Simulation summary

When NTa in Fm-3m (under uniaxial tension along [111], all other stress components relaxed) is calculated with r2SCAN (remark: this method missed its lab check; in r2SCAN the structure is unstable, or nearly so, even before it's strained; another distortion may set in much earlier; earlier instabilities weren't tested), the ideal tensile strength (ITS, first local maximum in true stress) is 105.3 GPa and the ratio of theoretical strength to Young's modulus (σ_th/E) is 0.809.

We ran RPBE on Al in Fm-3m (relaxed [100] tensile loading at a fixed hydrostatic pressure of −2 GPa, stress and strain measured from equilibrium at that pressure) (remark: not checked against measurements; in r2SCAN an instability sets in before the peak) and found that its ideal tensile strength (ITS, first local maximum in true stress) is 9.90 GPa and its engineering strain corresponding to the ideal tensile strength is 32.5 %.

When CoSi2 in Fm-3m (CaF2-type, under uniaxial tensile stress along [221]) is calculated with RPBE (remark: the same calculation in r2SCAN missed its lab check; the structure may change to another form before the highest stress; the functionals may not fail in the same way), the ideal tensile strength (ITS, first local maximum in true stress) is 27.5 GPa.

When an ordered alloy with Si substituting for 1 of 8 Al atoms in AlN in P6_3mc (hexagonal wurtzite, P3m1-symmetric Al7SiN8 cell with no net charge, stretched along [0001], free of lateral and shear stress) is calculated with RPBE (remark: not checked against measurements; earlier instabilities weren't tested), the ideal tensile strength (ITS, first local maximum in true stress) is 26.2 GPa, the engineering strain corresponding to the ideal tensile strength is 12.5 % and the change in ideal tensile strength relative to the pure host is -26.4 %.

We ran RPBE on GaP in F-43m (under uniaxial tension along [110], all other stress components relaxed) (remark: the same calculation in r2SCAN missed its lab check) and found that its ideal tensile strength (ITS, first local maximum in true stress) is 14.4 GPa.

When Mo in Im-3m (in tension along [110], other stresses relaxed) is calculated with PBEsol (remark: the same calculation in r2SCAN missed its lab check; in r2SCAN an instability sets in before the peak), the ideal tensile strength (ITS, first local maximum in true stress) is 44.9 GPa.

When LiNbO3 in R3c (LiNbO3-type crystal, [10-10] tensile test, cell otherwise free to relax) is calculated with HSE06 on r2SCAN geometries (remark: the same calculation in r2SCAN missed its lab check; the functionals may not fail in the same way), the ideal strength in tension, estimated at the strain where the r2SCAN stress peaks is 8.27 GPa.

When an ordered alloy with Pb on 1 of 16 Si sites in Si in Fd-3m (neutral Si15Pb cell of symmetry F-43m, in tension along [111], other stresses relaxed) is calculated with PBEsol (remark: not checked against measurements; earlier instabilities weren't tested), the ideal tensile strength (ITS, first local maximum in true stress) is 16.8 GPa, the engineering strain corresponding to the ideal tensile strength is 16.7 % and the change in ideal tensile strength relative to the pure host is -17.0 %.